Simulation summary

Formula  Space group  Method  Absolute value of the spin moment μ<sub>S</sub> at the Ir site (SOC included) [Bohr magnetons]  Absolute value of the spin moment μ<sub>S</sub> at the O site (SOC included) [Bohr magnetons]
Sr2CdIrO6  C2/m  DFT (r2SCAN)  1.10  0.16